Computed values

Compound  System  Method  Remark  C_Q (e²qQ/h) of ¹⁷O [MHz]  η (EFG)
amorphous InGaZnO4 of low density (5.24 g/cm³)  O atom (bonded to 2 In and 2 Zn; 3.77 Å from the defect) at an O vacancy holding two H (charge +2; as one H on metal and a hydroxyl; the missing O was bonded to 2 In and 2 Zn; nearest metals Zn at 1.9 Å, Zn at 2.0 Å, In at 2.3 Å, In at 2.7 Å and Ga at 3.5 Å)  DFT (r2SCAN)  such values missed their lab check; a learned potential made the glass  4.49  0.33